Simulation summary

Q: What does r2SCAN meta-GGA give for Zr4Ga2S in Pbam, #55?
A: The density is 6.13 g/cm³, the energy above competing phases is 233 meV/atom, the cohesive energy is 5.24 eV/atom and the states at Fermi level is 0.78 per eV per atom.

Q: What does r2SCAN meta-GGA give for CaNi6Ge4 in P-6m2, #187?
A: The density is 7.64 g/cm³, the energy above competing phases is 3 meV/atom, the cohesive energy is 4.53 eV/atom and the states at Fermi level is 0.43 per eV per atom.

Q: What does r2SCAN+rVV10 give for Sc2SiSe in I41/amd?
A: The density is 4.02 g/cm³, the energy above competing phases is 55 meV/atom, the cohesive energy is 5.32 eV/atom and the states at Fermi level is 0.16 per eV per atom.

Task: estimate the r2SCAN+rVV10 result for Cd3TeS2 in Fdd2, #43.
Answer: density 5.25 g/cm³, energy above competing phases 23 meV/atom and cohesive energy 2.78 eV/atom